Computed values

Compound, System, Theory, Mean bond length from Sb to the ligand's alcohol O [Å], Average Sb–O bond distance for coordinated carboxy groups [Å], Mean Sb–OH bond distance [Å], Average Sb–O_w bond distance [Å], Number of hydrogen bonds accepted from the solute by outer-shell water molecules, "Hydrogen-bond number N_HB (donor: outer waters, acceptor: solute)"
[Sb(C4H3O6)(OH)(H2O)]⁻ dissolved in water, "seesaw, singlet, ligand bound by 1 alcohol O and 1 carboxyl O, protonated at alcohol O; ligand, in any protonation state: L-tartrate", B3LYP-D4/C-PCM with 12 explicit outer waters, 2.021, 2.206, 2.010, 2.388, 1, 8
aqueous-phase [Sb(C4H4O6)(OH)(H2O)2], "square pyramidal, singlet, ligand bound by 1 alcohol O and 1 carboxyl O, protonated at alcohol O and carboxyl O; ligand, in any protonation state: L-tartrate", B3LYP-D4/C-PCM with 12 explicit outer waters, 2.057, 2.253, 2.022, 2.583, 6, 6